[r2SCAN+rVV10] cadmium metasilicate (Pmma, #51): me* = 0.37 m0
[optB86b-vdW] GeLiLuNi (F-43m, #216): me* = 0.53 m0